Calculated properties

| Compound | Space group | Case | Functional | Remark | Result |
|---|---|---|---|---|---|
| lithium niobate-type zinc metagermanate | - | - | HSE06+BSE | - | n_BSE(589 nm) 2.038 |
| Sr₂CaZn₃Sn₄ | C222 | Sr-site La, 1 out of 6 | optPBE-vdW | doubtful: it includes the strain energy of another functional's geometry | energy of substitution -0.12 eV |
| Fe₅Co₃Pt₈ | Pm | Fe-site Ru (site 3 of 5), 1 out of 10 | optB88-vdW | doubtful: it includes the strain energy of another functional's geometry | energy of substitution 0.78 eV |
| Cd3HgZn4S8 | Pm | Au substituting for Zn (site 1 of 4), 1 in 8 | GGA-PBEsol | doubtful | net spin magnetisation per cell 0.335 Bohr magnetons; largest atomic spin magnetic moment 0.080 Bohr magnetons |
| BaMg2Ag2Ga2 | R-3m | (10-11) surface, 7.8 Å film | optB88-vdW | - | workfunction 4.03 eV |
| MgZn2Se3 | P3m1 | - | GGA-PBEsol | - | average volume per atom 23.6 Å³/atom |
| Co₄PtNi(110) surface | Pmm2 | thickness t = 4.1 Å | HSE | doubtful | workfunction 4.60 eV |
| Cs₂PdAuO₄(010) surface | Amm2 | thickness t = 10.4 Å | r²SCAN+D3(BJ) | - | electronic density of states near the Fermi level (within about 0.2 eV) 0.729 states/eV per atom |
| Y₅Bi₄Se | I4/m | - | r²SCAN | - | electronic density of states near the Fermi level (within about 0.4 eV) 0.251 states/eV per atom |
| AgBi₃O₄Br₂(110) surface | Amm2 | thickness t = 7.8 Å | HSE12 | - | E_vac − E_VBM 6.14 eV |
| CrS₂ (chromium disulfide) | R3m | free-standing 2D crystal, 1 monolayer | rMGGAC | - | electron affinity (EA) 5.27 eV |
| Ti₅Al₂C₃ | R3̄m | Al-site Cr, 1 out of 8 | r²SCAN | - | electronic density of states near the Fermi level (within about 0.4 eV) 0.396 states/eV per atom; spin polarisation of the electronic states near the Fermi level 1.41 %; net spin magnetisation per cell 3.814 Bohr magnetons; largest atomic spin magnetic moment 3.749 Bohr magnetons |